{"compound": "beta-gallia", "system": "vacancy-Be pair (V_O–Be_Ga), 4 O around the Ga site (mean 1.84 Å) and 3 Ga around the O site (mean 1.91 Å), M = 1 μ_B for charge 0, 0 μ_B for charge -1, charge -1 in its metastable form", "method": "hybrid DFT (HSE06)", "remark": "one charge is never the lowest (negative U); such barriers missed their lab check, and real ones can be far lower", "ΔE_b for electron capture, q = 0 (classical, from potential energy curves along the configuration coordinate) [eV]": 0.22}
{"compound": "monoclinic hafnium dioxide", "system": "N-Ta pair (N_i–Ta_Hf), charge +1, spin 1/2, about C1 symmetry, nucleus: O with 2 Hf at 2.07 Å and 1 Ta at 2.09 Å, 2.61 Å from the atom with the most spin", "method": "hybrid DFT (HSE06)", "remark": "this charge is never the stable one", "oxygen-17 hyperfine interaction tensor eigenvalue closest to zero [MHz]": -3.28, "¹⁷O A-tensor eigenvalue of intermediate magnitude [MHz]": -3.40, "¹⁷O principal hyperfine coupling constant (largest in magnitude) [MHz]": -16.9, "core correction A_1c to the ¹⁷O Fermi-contact hyperfine coupling [MHz]": 3.49}
{"compound": "AlH3* dissociation to AlH2* + H* at the (111) surface of platinum", "method": "RPBE//rev-vdW-DF2", "remark": "this method puts whole depositions too far uphill; a bond is so stretched that an adsorbate may be little more than its pieces", "reaction energy with each species adsorbed separately [eV]": -0.30}
{"compound": "inward diffusion of H at the ferromagnetic Ni(100) surface", "system": "1.8 H atoms/nm², from its most stable site up to 2.15 Å deep to that 2.15 to 4.3 Å deep, no tunneling", "method": "RPBE + harmonic transition-state theory on rescaled rev-vdW-DF2 geometries and vibrations", "remark": "the same calculation in rev-vdW-DF2 missed its lab check", "base-10 logarithm of the rate constant in s⁻¹ at 200 °C": 8.9, "base-10 logarithm of the rate constant in s⁻¹ at 300 °C": 9.6, "base-10 logarithm of the rate constant in s⁻¹ at 400 °C": 10.1}
{"compound": "hydroxylated (0001) surface of α-quartz SiO2 with 9.7 geminal silanol groups nm⁻²", "system": "etch step (*O)2SiF(OH) + HF(g) + NH3(g) → (*O)SiF2(OH) + *OH + NH3(g) (HF breaking the Si-O back bond, with NH3 as the proton's relay), periodic surface cell, 1.44 nm² in area", "method": "r2SCAN+rVV10", "remark": "this method missed its lab check on barriers", "activation energy from the adsorbed state [eV]": 1.17, "energy of the TS referenced to the separated reactants [eV]": -0.29, "E_TS − E_intermediate for the reverse step [eV]": 0.58, "E_a,overall (largest rise from any state to a later one, incl. desorption) [eV]": 1.17}
{"compound": "4H-SiC", "space_group": "P63mc", "system": "B on Si's site next to Cl on C's site, in its lowest form at each charge", "method": "hybrid DFT (HSE06)", "remark": "not checked against measurements", "hydrostatic strain-induced shift in formation energy for charge state q = +2 at ΔV/V = -1.5%, with E_F at the valence band maximum [meV]": 73, "hydrostatic strain-induced shift in formation energy for charge state q = +2 at ΔV/V = +1.5%, with E_F at the valence band maximum [meV]": -76, "ΔE_form (-2% biaxial strain, (001) plane, q = +2, E_F at VBM) [meV]": 375, "ΔE_form (+2% biaxial strain, (001) plane, q = +2, E_F at VBM) [meV]": -76, "change in defect formation energy at -1% strain under uniaxial stress along [100] for charge state +2, most favorable orientation, Fermi level at the VBM [meV]": 138, "change in defect formation energy at +1% strain under uniaxial stress along [100] for charge state +2, most favorable orientation, Fermi level at the VBM [meV]": 1}
{"compound": "amorphous In-Zn mixed oxide with a molar In-to-Zn ratio of 5:1", "system": "O atom (bonded to 2 In and 1 Zn; 3.82 Å from the defect) at an O vacancy holding one H (charge -1; as H on metal; the missing O was bonded to 4 In; nearest metals In at 2.0 Å, In at 2.2 Å, In at 2.3 Å, In at 2.4 Å and Zn at 3.3 Å)", "method": "HSE06 on r2SCAN geometries", "remark": "such values missed their lab check; a learned potential made the glass; it may ionize in a larger cell; metals trap two of the electrons, and in HSE06 such forms are almost never as stable as charge +1", "C_Q(¹⁷O) [MHz]": 4.70}
{"compound": "gaseous AuBr", "system": "name: gold monobromide", "method": "B2GP-PLYP-D3(BJ)//ωB97X-D3(BJ)", "remark": "this method's mean absolute error is over its lab check's limit", "adiabatic EA [eV]": 2.12}
{"compound": "wurtzite aluminium nitride", "space_group": "P6_3mc, No. 186", "system": "Zn-Ti pair (Zn_Al–Ti_Al), charge -1, spin 1/2, about Cs symmetry, nucleus: Al with 4 N at 1.87 to 1.91 Å, 3.19 Å from the atom with the most spin, mean of 2 alike", "method": "PBEsol on HSE06 geometries", "remark": "the isotropic part lacks core polarization", "isotropic ²⁷Al HFCC [MHz]": 11.6, "²⁷Al dipolar hyperfine coupling b (A_∥ = a_iso + 2b) [MHz]": 1.15}
{"compound": "the aqueous cleavage of the Si-N bond of Si(OH)3-NHSi(NH2)3 (a cluster model of silicon nitride) by HF with H3O⁺", "system": "3 further explicit waters, etchant at 1 mol/L, its parts already together, associative path", "method": "ωB97M-V/SMD//B3LYP-D4", "remark": "this method missed its lab check; the change with temperature is unreliable; ωB97M-V's Si-N barriers are far below those from measured etch rates", "Gibbs free energy barrier at 80 °C (largest rise from the reactants or any preceding minimum) [kJ mol⁻¹]": 36.0, "per-bond log10 TST rate (rate in s⁻¹) for 1 M preassociated etchant at T = 80 °C": 7.5}
{"compound": "CH3OH adsorbed on Mo(110) with an Cl precoverage of 5.3 nm⁻²", "system": "slab area 1.12 × 10⁻¹⁴ cm² per cell", "method": "rev-vdW-DF2", "remark": "this method missed its lab check on clean surfaces", "adsorption energy E_ads (negative = bound) [eV]": -0.67, "coverage-induced change in adsorption energy from the clean surface (positive if weaker) [eV]": 0.17}
{"compound": "thermal ALD of NiSi from Ni(1-dimethylamino-2-propoxide)2 followed by Si3H8 on the Ni/Si-terminated NiSi(010) surface (cell axes ordered b < a < c)", "system": "doses: 10 Pa for 2 s then 100 Pa for 10 s, with 5 s purges, dmap: 1-dimethylamino-2-propoxide", "method": "a mean-field microkinetic model on optB88-vdW//rev-vdW-DF2 (worse than guessing on published processes)", "remark": "this model missed its lab check; growth from the precursor alone may be false; the precursor already loosens a ligand as it lands; the model has no sink for the precursor's carbon, so any that stays limits growth; saturation is unsure, as dense layers rebuild the surface; unlimited, CVD-like growth from an endless supply of gas, off the film's composition, with solid C favoured; the amount may depend on the film's assumed reach", "net growth per cycle (GPC) of Ni at 200 °C [atoms/nm²]": 42, "net growth per cycle (GPC) of Si at 200 °C [atoms/nm²]": 84, "net growth per cycle (GPC) of Ni at 300 °C [atoms/nm²]": 57, "net growth per cycle (GPC) of Si at 300 °C [atoms/nm²]": 120}
{"compound": "layered hexagonal (held flat) GaN with Zn on 16.7% of the cation sites and Hf on 16.7% of the cation sites", "system": "clamped to the wurtzite phase's (0001) plane at +2% biaxial strain, one quasi-random Ga32Zn8Hf8N48 cell", "method": "r2SCAN+rVV10", "remark": "not checked against measurements", "lattice constant a [Å]": 3.324, "lattice constant c [Å]": 4.821}
{"compound": "amorphous InGaZnO4 (cooled at 3 K/ps)", "system": "Zn atom (bonded to 5 O; 2.57 Å from the defect) at interstitial H (charge -1; as a hydroxyl; nearest metals Ga at 2.3 Å, Zn at 2.4 Å, Zn at 2.5 Å, Zn at 2.6 Å and In at 2.6 Å)", "method": "HSE06 on r2SCAN geometries", "remark": "such values missed their lab check; a learned potential made the glass; it may ionize in a larger cell; metals trap two of the electrons, and in HSE06 such forms are almost never as stable as charge +1", "⁶⁷Zn quadrupole coupling constant (C_Q) [MHz]": -9.8}
{"compound": "zirconium trialuminide (100)", "space_group": "I4/mmm, No. 139", "system": "D023 structure, 16.0 Å slab, relaxed in the 1×1 cell, cut between atomic planes 2.00 Å apart, with Zr and Al outermost on both sides, for the Al atom 0.23 Å below the outermost atom", "method": "DFT (r2SCAN)", "outward relaxation relative to the bulk-terminated position [Å]": -0.08, "in-plane displacement from the bulk position [Å]": 0.03, "Bader charge [e]": -0.39, "minimum Al-Al distance [Å]": 2.772}
{"compound": "an extra Ir atom in amorphous Hf2Si2O5N2", "system": "charge 0, mean over cells' lowest sites", "method": "DFT (r2SCAN)", "remark": "not checked against measurements; a learned potential made the glass", "E_sol vs. bulk Ir [eV]": 2.76, "solution energy relative to an isolated Ir atom [eV]": -4.34}
{"compound": "otherwise bare Si(001) 2×1 surface whose outermost layer is Ge", "system": "reaction SbH* → Sb* + H* (decomposition of an adsorbed fragment; the group's H moves to a surface Ge atom that is two bonds from its site) bridging the two atoms of one dimer (Ge and Ge), simulation box cross-sectional area: 2.36 nm2", "method": "r2SCAN+rVV10", "remark": "the path was followed in a higher electronic state", "zero-point correction to the reaction energy [eV]": 0.03}
{"compound": "near-interfacial V_O (H added) in SiO2/Si(001)", "system": "distance from interface 1 into the Si: 0.3 Å", "method": "hybrid DFT (HSE06)", "remark": "one site in one model; the defect moves or rebonds away from this site; not checked against measurements", "H binding energy (positive if bound) relative to interstitial H 2.3 Å into amorphous SiO2, Fermi level at the CBM of Si [eV]": 0.31}
{"compound": "zirconium oxide", "space_group": "P2_1/c, No. 14", "system": "monoclinic baddeleyite phase, a < b < c, β = 99°, sheared on the (011) plane in the [100] direction, other stresses relaxed to zero", "method": "DFT (r2SCAN)", "d(Zr–O) of the most stretched bond at shear strain γ = 0% [Å]": 2.259, "d(Zr–O) of the most stretched bond at shear strain γ = 1.4% [Å]": 2.276, "d(Zr–O) of the most stretched bond at shear strain γ = 3.5% [Å]": 2.300, "d(Zr–O) of the most stretched bond at shear strain γ = 7% [Å]": 2.348, "d(Zr–O) of the most stretched bond at shear strain γ = 10.5% [Å]": 2.405, "d(Zr–O) of the most stretched bond at shear strain γ = 12.2% [Å]": 2.444}
{"compound": "aqueous-phase rupture of the Si–O linkage by H3PO4 in gallium silicate modeled as the cluster SiF3-OGa(OH)2(H2O)", "system": "plus 3 explicit H2O, etchant conc. 1 M, proceeding associatively", "method": "r2SCAN-D4/SMD//B3LYP-D4", "remark": "this method missed its lab check; includes the metal's uptake of water; the metal may hold too few waters; forms with a further bridge, which can be much lower, were left out", "Gibbs free energy change for forming the third intermediate (adduct) from the isolated reactants at 25 °C [kJ mol⁻¹]": -28.8, "free energy of the adduct INT4 relative to the isolated reactants at 25 °C [kJ mol⁻¹]": -23.2, "G(TS5, Si–O cleavage) − G(separated reactants) at 25 °C [kJ mol⁻¹]": 8.7, "Gibbs free energy of the product complex relative to the separated reactants at 25 °C [kJ mol⁻¹]": -19.1}
{"compound": "NH2/TiO2-terminated tetragonal SrTiO3(001) (clean)", "system": "associative (non-dissociative) adsorption at 0.83 nm⁻²", "method": "ωB97M-V//r2SCAN+rVV10", "remark": "not checked against measurements; the real surface's reconstruction is left out", "adsorption energy (negative if bound) [eV]": -1.08}
{"compound": "niobium disilicide", "space_group": "P6_222, No. 180", "system": "Ca dopant on a Nb site, rich limits from the elemental reference phases or the onset of spontaneous vacancy formation, neglecting secondary compound phases", "method": "RPBE on r2SCAN geometries", "remark": "not checked against measurements", "solution energy of Ca under Nb-rich conditions, relative to bulk Ca [eV]": 3.14, "solution energy of Ca under Si-rich conditions, relative to bulk Ca [eV]": 1.56}
{"compound": "HfO2 on SiO2/Si(110)", "system": "Hf atom (bonded to 6 O at 1.97 to 2.53 Å; 1.9 Å from the defect's centre; 1.1 Å into the amorphous HfO2 from the SiO2/HfO2 interface nearest the channel's upper face) at an O vacancy (charge 0; 0.9 Å into the amorphous HfO2 from the SiO2/HfO2 interface nearest the channel's upper face) in a stack", "method": "r2SCAN ΔSCF on HSE06 geometries", "remark": "atoms' shifts narrowly missed their lab check; one small model of the interface; a final state kept from drawing electrons into an empty level; the frozen core made Hf's shifts 21% too large in test molecules", "Hf 4f binding energy shift relative to the average inside the defect-free amorphous HfO2 [eV]": -0.47}
{"compound": "O_i in a-In-Zn-O (In:Zn = 1:2)", "method": "HISS", "remark": "a learned potential made the glass; not checked against measurements, and a related check on crystals missed", "SD over sites of the (0/-2) CTL above the VBM [eV]": 0.24}